First-principles data

1. shorted MIM capacitor with a wurtzite Al0.67Sc0.33N(0001) dielectric and Pt(111) electrodes, 8 cation planes thick, ordered alloy with zigzag chains of the rarer cation, fcc Pt strained to fit the film, abrupt single-domain model, polarized from bottom to top, with one N vacancy in the layer of cation plane 4 from the bottom, one per 55 Å², neutral cell, planes counted from the interface that the polarization points away from: r2SCAN+rVV10 (remark: not checked against measurements) Fermi-level density of states of cation layer 7 0.0083 per eV per cation, Fermi-level density of states of cation layer 8 0.017 per eV per cation